First-principles data

When a free-standing 0.8 nm thick (10-10) film of Pt2Al3 (P-3m1) (7 atomic layers, both faces Al-terminated) is calculated with RPBE on rescaled r²SCAN geometries (remark: not checked against measurements), the excess energy over the bulk crystal (0 K, surplus atoms referred to Al metal) is 0.293 eV/atom and the excess energy per nominal surface area (0 K, surplus atoms referred to Al metal) is 1.15 J/m².